First-principles data

Calculations on hydrogen-occupied oxygen vacancy (one H) in a-In-Ga-Zn-O, metal atomic ratio In:Ga:Zn = 2:1:3 (EF at the CBM, chemical potentials referenced to ½O₂ and ½H₂) with HISS (remark: a learned potential made the glass; not checked against measurements; some of its traps are shallow in r2SCAN, and may ionise in a larger cell) yield a root-mean-square deviation of the formation energy from its site average, charge -1 of 0.60 eV.
With ωB97M-V//PBE0-D3(BJ), we obtain for the gas-phase reaction SiH3(CH2SiMe3) → SiH2 + SiMe4 a ΔH_298K for the reaction of 230.3 kJ/mol, a ΔG_rxn at 298 K and 1 bar of 190 kJ/mol, a ΔG_rxn at 500 K and 1 bar of 161 kJ/mol and a ΔG_rxn at 700 K and 1 bar of 132 kJ/mol.
Calculations on an H atom (neighbours Zn at 1.64 Å (which has 3 O), In at 1.95 Å (5 O); nearest O at 2.73 and 2.74 Å) at an O vacancy holding one H (charge +1; as H on metal; the missing O was bonded to 2 In and 1 Zn; nearest metals Zn at 1.8 Å, In at 2.1 Å, Zn at 2.7 Å, In at 2.7 Å and Zn at 2.9 Å) in amorphous In-Zn-O with In:Zn = 1:3 with LAK on r²SCAN geometries (remark: such values missed their lab check, which had only other elements; a learned potential made the glass; includes a lasting rearrangement of the glass) yield a ²H NMR quadrupolar coupling parameter C_Q of 0.078 MHz and a ηQ of 0.08.
Calculations on a Ti dopant on an Al site in zinc-blende aluminum monophosphide (+1 charge state, 1 × 10²⁰ defects per cm³, excluding phonon scattering by free carriers) with PBEsol (partly with r²SCAN force constants) + T-matrix and Boltzmann transport (remark: the same calculation in r2SCAN missed its lab check on dopants that give free carriers; the defect's scattering is probably a little low) yield an average phonon-defect relaxation rate 1/τ at 1 THz, force-constant change only of 0.26 ns⁻¹, an average phonon-defect relaxation rate 1/τ at 1.5 THz, force-constant change only of 1.5 ns⁻¹, an average phonon-defect relaxation rate 1/τ at 2 THz, force-constant change only of 5.6 ns⁻¹, an average phonon-defect relaxation rate 1/τ at 3 THz, force-constant change only of 50 ns⁻¹, an average phonon-defect relaxation rate 1/τ at 4 THz, force-constant change only of 70 ns⁻¹ and an average phonon-defect relaxation rate 1/τ at 6 THz, force-constant change only of 48 ns⁻¹.
Calculations on the reaction Li* + F* + Si(CH3)3(OCH3)(g) → Li(OCH3)* + SiF(CH3)3(g) at a top Li atom (originally bonded to 5 F) on (100) surface of LiF (A = 1.18 nm² per surface cell) with ωB97M-V//r²SCAN+rVV10 (remark: not checked against measurements) yield an energy change on ligand uptake of 0.49 eV.
With a collision-limit estimate on r²SCAN-D4//PBE0-D3(BJ), we obtain for the gas-phase reaction V(NtBu)(NEtMe)3 → V(NtBu)(NEtMe)2 + NEtMe (remark: not checked against measurements) a common logarithm of an upper bound on the high-pressure-limit rate constant in s⁻¹ at 200 °C of -10.5, a common logarithm of an upper bound on the high-pressure-limit rate constant in s⁻¹ at 300 °C of -5.0 and a common logarithm of an upper bound on the high-pressure-limit rate constant in s⁻¹ at 400 °C of -1.2.
Calculations on the gas-phase dissociative ionization e⁻ + ZnCl(NEt2) → ZnCl⁺ + NEt2 + 2 e⁻ with ωB97M-V//ωB97X-D3(BJ) (remark: not checked against measurements) yield a thermodynamic threshold energy at 0 K of 11.83 eV.
Calculations on an O atom (bonded to 1 In and 2 Zn; 2.92 Å from the defect) at an O vacancy holding one H (charge -1; as H on metal; the missing O was bonded to 1 Ga and 3 Zn; nearest metals Zn at 1.7 Å, Zn at 1.8 Å, Zn at 2.3 Å, Ga at 2.8 Å and In at 3.5 Å) in amorphous In-Ga-Zn oxide (In:Ga:Zn = 1:2:1) with LAK on r²SCAN geometries (remark: such values missed their lab check; a learned potential made the glass; metals trap two of the electrons, and in HSE06 such forms are almost never as stable as charge +1) yield a ¹⁷O quadrupolar coupling constant C_Q of 3.70 MHz.
Calculations on an unsupported 6-cation-layer (100) slab cleaved from ferroelectric o-Hf₀.₅Zr₀.₅O₂ (Pca21) (polar c axis, layer-by-layer Hf/Zr ordering, 2 adsorbed HCl per face per 26 Å² surface unit cell) with r²SCAN+rVV10 (remark: not checked against measurements) yield a Δd_1,2/d_bulk (cation layers counted from the positive-polarization face) of 0.7 %, a Δd_2,3/d_bulk (cation layers counted from the positive-polarization face) of 0.3 %, a Δd_3,4/d_bulk (cation layers counted from the positive-polarization face) of 0.1 %, a Δd_4,5/d_bulk (cation layers counted from the positive-polarization face) of 0.3 % and a Δd_5,6/d_bulk (cation layers counted from the positive-polarization face) of 0.9 %.
With HSE06 on r²SCAN geometries, we obtain for an O atom (bonded to 1 In, 1 Ga and 2 Zn; 3.24 Å from the defect) at interstitial H (charge +1; as a hydroxyl; nearest metals Zn at 2.3 Å, Zn at 2.5 Å, In at 2.7 Å, Ga at 2.9 Å and Ga at 3.0 Å) in amorphous indium gallium zinc oxide with an atomic ratio of In:Ga:Zn = 2:2:1 (remark: such values missed their lab check; a learned potential made the glass; includes a lasting rearrangement of the glass) a ¹⁷O quadrupolar coupling constant C_Q of 2.13 MHz.
Calculations on the splitting of adsorbed OH into hydrogen and oxygen adatoms on the aluminum-terminated (110) face of gamma-phase TiAl with RPBE//rev-vdW-DF2 yield an activation energy (Ea) relative to the adsorbed reactant state of 0.67 eV.
Calculations on a single gas-phase pair of neutral Te and La atoms (pair energy minus the sum of the isolated-atom energies, lowest state found) with scalar-relativistic ωB97M-V (remark: not checked against measurements) yield a potential energy of interaction with the atoms 0.8 Å apart of 787.0 eV, a potential energy of interaction with the atoms 0.9 Å apart of 504.3 eV, a potential energy of interaction with the atoms 1 Å apart of 329.3 eV, a potential energy of interaction with the atoms 1.1 Å apart of 222.3 eV, a potential energy of interaction with the atoms 1.2 Å apart of 153.9 eV and a potential energy of interaction with the atoms 1.3 Å apart of 108.1 eV.
With ωB97M-V//ωB97X-D3(BJ), we obtain for the gas-phase dissociation SnF2(OH)2⁻ → SnF(OH)2⁻ + F (remark: not checked against measurements) a 0 K dissociation energy of 3.10 eV.
Calculations on tetragonal (P42/nmc) HfO₂:Er with Er at a cation-site fraction of 12.5% and compensating V_O at an O-site fraction of 3.12% (fully relaxed, single Hf₂₈Er₄O₆₂ SQS) with r2SCAN (remark: the same calculation in r2SCAN+rVV10 missed its lab check; the tetragonal cell is distorted, and is tetragonal only on average) yield a ⟨ε^S⟩, static relative permittivity of 29.4, an ε_min^S (static, smallest principal value) of 26.7, an intermediate principal value of the clamped static dielectric tensor of 29.6 and an ε_max^S (static, largest principal value) of 31.8.
Calculations on the reaction [C11H19O2]* + HfCp(NMe2)3 → NMe2* + [C11H19O2]Hf(C5H5)(NMe2)2* (HfCp(NMe2)3 = (cyclopentadienyl)tris(dimethylamido)hafnium) at a full inhibitor layer of 2,2,6,6-tetramethyl-3,5-heptanedione (enol) (bound by Hthd + OH* → C11H19O2* + H2O; 1.4 per nm²), less one molecule per cell, on amorphous SiO2 with 4.1 OH per nm² (1.45 nm² cell) with optB88-vdW//r²SCAN+rVV10 (remark: not checked against measurements; one patch of a glass that a learned potential made; other bonds change too; the slab has a lower form) yield a reaction energy to the adsorbed products, relative to the separated reactants of -2.36 eV.
Calculations on an In atom (neighbours O at 2.08, 2.09, 2.12, 2.20 and 2.46 Å; nearest metal In at 3.26 Å; 3.09 Å from the defect) at interstitial H (charge +1; as a hydroxyl; nearest metals In at 2.9 Å, In at 2.9 Å, In at 2.9 Å, In at 3.1 Å and In at 3.1 Å) in am-In₂O₃ with r²SCAN ΔSCF (remark: not checked against measurements; a learned potential made the glass; without the cell's charged background, about 0.2 eV higher per unit of positive charge) yield an In 3d core-level shift (CLS) from the mean In binding energy in the pristine film of 0.28 eV.
With LAK on r²SCAN geometries, we obtain for a Zn atom (neighbours O at 1.90, 1.96, 2.00 and 2.22 Å; nearest metal Zn at 3.02 Å; 2.61 Å from the defect) at interstitial H (charge 0; as H on metal; nearest metals Ga at 1.8 Å, Zn at 2.6 Å, Zn at 2.7 Å, Ga at 2.7 Å and In at 3.1 Å) in amorphous In-Ga-Zn oxide (In:Ga:Zn = 5:1:6) (remark: a learned potential made the glass; this form is never the stable one in HSE06) a s-projected atomic spin population (PAW sphere) of -0.003 electrons, a l = 1 projected spin population in the atom's PAW augmentation sphere of -0.004 electrons and a spin-up minus spin-down d occupation in the atom's PAW sphere of 0.001 electrons.
Calculations on the reaction Ni(tmeda)Cl2* + SiCl3* → Ni(tmeda)Cl* + SiCl4* on Ni-terminated δ-Ni2Si(100) (axes b < a < c) (tmeda: tetramethylethylenediamine) with rev-vdW-DF2 (remark: this method missed its lab check; only an estimate, as no saddle converged; further bonds break past the saddle) yield an Ea relative to separately adsorbed reactants of 0.81 eV.
With LAK + Boltzmann transport, we obtain for atomic nitrogen on the aluminum-terminated (110) facet of the CuAl₂ θ phase (one adatom per cell) (cut with its top layer 1.35 Å above the next (Al) layer, termination variant 1, 163 Å² surface cell) (remark: the same calculation in r2SCAN missed its lab check on pure metals) a diffuse scattering fraction 1 - p (0 for specular scattering) of 0.656, a surface-scattering contribution to the resistivity–thickness product per surface, thick-film limit, averaged over current directions of 8.81 μΩ cm nm, a surface-scattering contribution to the resistivity–thickness product per surface, thick-film limit, current along [001] of 7.90 μΩ cm nm, a surface-scattering contribution to the resistivity–thickness product per surface, thick-film limit, current along [11̄0] of 9.73 μΩ cm nm, a cross section for diffuse scattering per defect of 43.1 Å² and an increase in ρt over the clean surface, normalized to 1 defect per nm² of 5.80 μΩ cm nm.
Calculations on the reaction Si-CH3 + H2O → Si-OH + CH4 of one molecule with one Si-CH3 bond in porous organosilicate glass (SiCOH) with two methyl groups to three Si (modelled as Si27C18O45H54) (at one 1.84 Å bond picked as typical, with the attacked Si bonded to 3 O and 1 C, and the leaving C to 3 H and 1 Si at angles of 111°, 111° and 112° to the bond) with r²SCAN+rVV10 (remark: barely checked against measurements; the glass is a bond-switching model; probably about 0.2 eV too low, to judge by coupled cluster on molecules) yield a reaction barrier measured from the free molecule and the empty glass of 1.82 eV and an Ea (from the molecule's lowest state next to the bond) of 2.08 eV.
With r2SCAN, we obtain for an O atom (bonded to 1 In and 2 Ga at 1.82 to 2.26 Å) in amorphous In-Ga oxide (In:Ga = 1:1) (defect-free, quenched sample 3) (remark: such values missed their lab check; a learned potential made the glass) a ¹⁷O quadrupolar coupling constant C_Q of 6.41 MHz and a ηQ of 0.21.
With HSE06 on r²SCAN geometries, we obtain for an O atom (bonded to 2 Ga and 1 Zn at 1.79 to 1.93 Å) in amorphous Ga-Zn-O with Ga:Zn = 5:1 (quenched, defect-free, sample ID 1) (remark: such values missed their lab check; a learned potential made the glass) a ¹⁷O quadrupolar coupling constant C_Q of 4.72 MHz.
Calculations on 4-atom Ta cluster on CH₃-covered Si(111) with full coverage of one CH₃ on each top-layer Si atom (most favorable adsorption geometry found, cluster unreacted with the surface) with rev-vdW-DF2 (remark: the same calculation in r2SCAN+rVV10 missed its lab check; may include a change of the surface itself; rests on an intact structure that is metastable against reacting with the surface) yield an island binding energy per atom with respect to well-separated adatoms (> 0 if bound) of 4.36 eV and a binding energy of one atom to the rest of the adsorbed cluster, relative to an isolated adatom (positive if bound) of 6.40 eV.
Calculations on O₂ surface species on an MoSi₂(112) slab (tetragonal, Si-terminated) with detailed balance with unit sticking on rev-vdW-DF2 (remark: this method missed its lab check on binding energies; the surface itself rearranges; some starts fell apart, so it may be short-lived) yield a common logarithm of the desorption rate coefficient k_des in s⁻¹ at 200 °C of -7.7, a common logarithm of the desorption rate coefficient k_des in s⁻¹ at 300 °C of -3.5 and a common logarithm of the desorption rate coefficient k_des in s⁻¹ at 400 °C of -0.6.